Computed values

NiAs-type CrTe, biaxial ε∥ = -3%, (0001) plane by SevenNet-0 (machine-learned potential) -> strain energy per atom 9.025 meV per atom, average in-plane stress (tensile positive) -1.880 GPa
monoclinic PtPdSi2 [P21/m], uniaxial strain ε = +2.4% along [001] by PET-OMat-S (machine-learned potential) -> strain energy per atom 4.535 meV per atom, uniaxial stress (+ tensile, − compressive) 3.666 GPa
rocksalt ZnO, applied [110]–[001] shear of +1.5% by DFT-r2SCAN -> strain energy per atom 0.788 meV per atom, shear stress component 1.417 GPa
tetragonal NaBaZrBiO6 [P4/nmm], [110] axis strained by -1.5%, remaining dimensions unchanged by MACE-MPA-0 (machine-learned potential) -> strain energy per atom 3.010 meV per atom, uniaxial stress (+ tensile, − compressive) -4.349 GPa